clean amorphous InGaZnO₄ surface, F atom (bonded to Zn and In of the surface) of reacted NF3 (split into NO (with O from the slab, on O), F (on In and Zn) and 2 × F (on Ga)), coverage = 0.86/nm2 by r2SCAN ΔSCF on r2SCAN+rVV10 geometries (remark: not checked against measurements; one small patch, and a learned potential made the glass; other products may be lower) => core-level F 1s binding-energy shift (relative to F bonded to N in gaseous NF3) -3.92 eV, initial-state part of the F 1s shift (relative to F bonded to N in gaseous NF3) -1.90 eV, final-state (screening) part of the F 1s shift (relative to F bonded to N in gaseous NF3) -2.02 eV
Ga-Zn-O in the amorphous phase (Ga:Zn at. ratio 2:1), Ga atom (neighbours O at 1.89, 1.89, 1.99, 2.04 and 2.06 Å; nearest metal Ga at 2.82 Å; 2.1 Å from the defect) at an O vacancy holding one H (charge 0; as H on metal; the missing O was bonded to 2 Ga and 2 Zn; nearest metals Ga at 1.9 Å, Zn at 2.1 Å, Ga at 2.1 Å, Zn at 3.2 Å and Ga at 3.2 Å) by HSE06 on r2SCAN geometries (remark: a learned potential made the glass; this form is never the stable one in HSE06) => net s spin on the atom (in its PAW sphere) 0.003 electrons, net p spin on the atom (in its PAW sphere) 0.004 electrons, net d spin on the atom (in its PAW sphere) 0.003 electrons
cation-codoped polar orthorhombic ZrO₂ containing Y (6.25% of cation sites) and Nb (6.25% of cation sites), zero stress, one Zr₂₈Y₂Nb₂O₆₄ special quasirandom structure (SQS) by HSE06 hybrid DFT (remark: not checked against measurements) => calculated band gap (counting any defect levels) 4.8 eV
SiCl4 adsorbed on bare Si0.5Ge0.5(100), with buckled dimers (p(2×2)), coverage 0.82 per nm², intact by RPBE-D3//r2SCAN+rVV10 (remark: the same calculation in r2SCAN+rVV10 missed its lab check; one random arrangement of the alloy; at best metastable, as a reacted form is lower in r2SCAN+rVV10) => adsorption energy (negative if bound) -0.43 eV
I_Si in CoSi(100) (Co/Si-terminated, site depth 3.0 Å) by rev-vdW-DF2 => height of I above the clean surface's top atoms -2.83 Å, displacement of I from the lattice site 0.16 Å, distance from I to the nearest Co 2.38 Å, distance from I to the nearest Si 2.81 Å, Bader charge of I 0.02 e, largest displacement of a host atom 0.52 Å
reaction Rh(acac)(CO)2* → Rh(acac)(CO)* + CO* on Rh(111) precovered with 10.2 O per nm², 1.57 nm² cell, acac: acetylacetonate by r2SCAN+rVV10//rev-vdW-DF2 (remark: the same calculation in rev-vdW-DF2 missed its lab check on clean surfaces' barriers; DFT didn't follow the whole path; the slab's lower magnetic state isn't used) => activation barrier from the adsorbed reactant 0.17 eV
interstitial O in amorphous In-Ga-Zn oxide (In:Ga:Zn = 1:2:1), at a site where it rests at charge 0 as a peroxide ion, with O bonded to Ga at 1.97 Å, Zn at 2.06 Å, and O bonded to In at 2.15 Å, In at 2.16 Å by r2SCAN meta-GGA (remark: a learned potential made the glass; not checked against measurements, and a related check on crystals missed; one site in one model) => transition level above valence band (0/-2) 0.98 eV
AlH(NiPr₂)⁻ + H dissociation channel of isolated AlH₂(NiPr₂)⁻ by ωB97M-V//ωB97X-D3(BJ) (remark: not checked against measurements; the ion is at best metastable) => dissociation energy at 0 K 2.39 eV
free-standing (101) slab of polar orthorhombic (Pca21) ZrO₂ with 8 cation layers, polar axis ∥ c, biaxial strain ε = -3%, 1 × (OH⁻ on the +P face, H⁺ on the −P face) added per 35 Å² surface cell by r2SCAN+rVV10 (remark: not checked against measurements; sensitive to the arrangement of H) => vacuum level at the polarization's positive face minus that at its negative face -0.07 eV
Ru(0001) with adsorbed Ru(C₂H₄)Cl(CO)₃ by r2SCAN+rVV10//rev-vdW-DF2 (remark: the same calculation in rev-vdW-DF2 missed its lab check; a ligand is bound by another atom than usual; some starts fell apart, so it may be short-lived) => formation energy (against Ru(s), CH4(g), H2O(g), HCl(g) and H2(g)) 3.82 eV
clean Cu(111) surface, reaction C8H17S* → C8H16 + SH* at a full inhibitor layer of 1-octanethiol (bound by OctSH → C8H17S* + ½ H2; 6.1 per nm²), 1.48 nm² supercell by r2SCAN+rVV10 => length of the new H-S bond in the product 1.36 Å
amorphous In-Ga-Zn-O (In:Ga:Zn = 1:3:2), O atom (bonded to 1 In, 2 Ga and 1 Zn; 3.31 Å from the defect) at an O vacancy holding one H (charge -1; as H on metal; the missing O was bonded to 2 Ga and 1 Zn; nearest metals Zn at 1.2 Å, Ga at 1.8 Å, Ga at 2.2 Å, Zn at 3.1 Å and Zn at 3.6 Å) by r2SCAN meta-GGA (remark: such values missed their lab check; a learned potential made the glass; metals trap two of the electrons, and in HSE06 such forms are almost never as stable as charge +1; includes a lasting rearrangement of the glass) => quadrupole coupling C_Q of ¹⁷O 2.85 MHz, field-gradient asymmetry η 0.75
non-crystalline SiO₂ with 4.1 surface OH groups per square nanometer, reaction [C2F3O2]* + Ru(EtCp)2 → EtCp* + [C2F3O2]Ru(EtCp) (Ru(EtCp)2 = bis(ethylcyclopentadienyl)ruthenium) at a full inhibitor layer of CF3COOH (bound by CF3COOH + OH* → C2O2F3* + H2O; 3.4 per nm²), 1.45 nm² supercell, gas pressure 10 Pa by transition-state theory on rev-vdW-DF2//r2SCAN+rVV10 (remark: not checked against measurements; crowded by its periodic images; from a constrained structure, not a true saddle; one patch of a glass that a learned potential made; the slab has a lower form; with estimated vibrations) => Arrhenius activation energy of the reaction from the adsorbed state (250 °C) 3.33 eV, log10 of the rate constant of the reaction from the adsorbed state in s⁻¹ (250 °C) -21.0
an adlayer of atomic H on Ni(111), 0.85 nm² cell by rev-vdW-DF2 => work function (16.5 per nm²) 5.32 eV, mean Bader charge per adsorbate (16.5 per nm²) -0.21 e, work function (18.9 per nm²) 5.27 eV, mean Bader charge per adsorbate (18.9 per nm²) -0.20 e, work function (23.6 per nm²) 5.27 eV, mean Bader charge per adsorbate (23.6 per nm²) -0.20 e
SiGe (F-43m) with Al on 3.7% of the Ge sites (8.7×10²⁰ cm⁻³), ordered alloy, periodic array of neutral dopants, at the undoped r2SCAN lattice, no spin-orbit coupling by r2SCAN meta-GGA (remark: not checked against measurements) => band velocity relative to the undoped band's (corrected for the array's band folding, at the Fermi surface) 0.98, spectral weight kept by the unfolded band (at the Fermi surface) 92 %, share of the band on Al (at the Fermi surface) 3.4 %, share of the band on the replaced atom before doping (at the Fermi surface) 2.2 %
amorphous Ga₂O₃, O atom (bonded to 3 Ga; 2.58 Å from the defect) at an O vacancy holding two H (charge 0; as two H on metals; the missing O was bonded to 3 Ga; nearest metals Ga at 1.6 Å, Ga at 1.8 Å, Ga at 2.7 Å, Ga at 2.8 Å and Ga at 3.4 Å) by LAK on r2SCAN geometries (remark: such values missed their lab check; a learned potential made the glass) => quadrupole coupling C_Q of ¹⁷O 6.44 MHz